Simulation summary

We ran optB88-vdW//rev-vdW-DF2 on the conversion of adsorbed Rh(CH2CHCH2)3 and adsorbed hydrogen into adsorbed Rh(CH2CHCH2)2 and adsorbed CH3CHCH2 on Rh(100) (remark: the same calculation in rev-vdW-DF2 missed its lab check; a bond is so stretched that an adsorbate may be little more than its pieces; the saddle is only one stage's, and another may be higher; the barrier may be far too high, as the path may not begin at the reactant's lowest pose; the path may not begin at the reactant's pose; DFT didn't follow the whole path; the saddle is mainly another motion than the bond's breaking) and found that its activation barrier from the separately adsorbed reactants is 1.15 eV.